Within DFT (PBE), MgSc$_2$HfO$_6$ (space group Imm2) (remark: doubtful: it includes the strain energy of another functional's geometry) is found to have a formation energy per atom of -3.22 eV atom⁻¹.
Within DFT (PBE), Mg$_2$Zn$_4$S$_3$Te$_3$ (space group P3m1) (remark: doubtful: it includes the strain energy of another functional's geometry) is found to have a formation energy per atom of -0.78 eV atom⁻¹.
ordered SnS$_{1.5}$Te$_{0.5}$ (space group P3m1) was studied in DFT (LDA) (remark: doubtful: it includes the strain energy of another functional's geometry), where its formation energy per atom equals -0.17 eV atom⁻¹.
Within DFT (PBE), In5PAs2Sb2 (space group R3m) is found to have a formation energy per atom of -0.16 eV atom⁻¹.
Within DFT (LDA), Fe$_2$NiCu (space group Cm) is found to have a formation energy per atom of 0.10 eV atom⁻¹.
Within DFT (r2SCAN), ordered TiSi$_{0.5}$Ge$_{0.5}$ (space group Pmmm) is found to have a formation energy per atom of -0.49 eV atom⁻¹.
Within DFT (PBE), Rb$_2$As$_3$ (space group Fmmm) is found to have a formation energy per atom of -0.43 eV atom⁻¹.
Mg$_2$Cd (space group Fm$\bar{3}$m) was studied in DFT (PBE), where its formation energy per atom equals 0.03 eV atom⁻¹.
TaNiAl$_2$ (space group I4/mmm) was studied in DFT (PBEsol), where its formation energy per atom equals -0.10 eV atom⁻¹.
Within r²SCAN+rVV10, Ge2Si3C3Sn2 (space group R3m) is found to have a formation energy per atom of 0.34 eV atom⁻¹.
Within DFT (PBE), Cu$_2$AuCl$_3$ (space group P$\bar{3}$m1) (remark: doubtful: it includes the strain energy of another functional's geometry) is found to have a formation energy per atom of -0.11 eV atom⁻¹.
Within rev-vdW-DF2, a sheet of TiSnS2Se2 is found to have a formation energy per atom of -0.72 eV atom⁻¹.